- Ga₃AlP₂Sb₂ (space group P3m1, No. 156): DFT-r2SCAN lattice constant a 4.091 Å, lattice constant c 13.55 Å, density 4.580 g/cm³, mean distance to the nearest neighbour 2.449 Å, shortest distance between two atoms 2.369 Å
- ZrPtSi₂ (space group P2₁/m, No. 11), neutral vacancy on the Si sublattice (8-fold site), 32-atom cell: DFT-HSE06 density of states within about 0.4 eV of the Fermi level 0.283 states/eV per atom
- In₂SnS (space group I4̄2d, No. 122): PET-OMat-S (machine-learned potential) (remark: without LO-TO splitting) top optical phonon 207 cm-1
- Fe₄ZnGa (space group C2/m, No. 12), (010)-oriented surface, 8.1 Å film: DFT-HSE06 work function 4.61 eV
- Cs₃Li₂Br₅ (space group Imm2, No. 44), neutral vacancy on the Br sublattice (3-fold site), 30-atom cell: DFT-r2SCAN mean outward shift of the defect site's first shell of neighbours -0.164 Å, largest shift of a host atom 0.251 Å
- Rb₃AuSn₄ (space group Pmmn, No. 59): DFT-r2SCAN volume 39.8 Å³/atom
- In₂Al (space group C2/c, No. 15), Ge replacing Al, 1 in 8: DFT-r2SCAN (remark: doubtful) substitution energy 0.31 eV
- CaAg₂Sn (space group Pmmn, No. 59), (100)-oriented surface, 12.2 Å film: LDA (VWN) density of states within about 0.2 eV of the Fermi level 0.386 states/eV per atom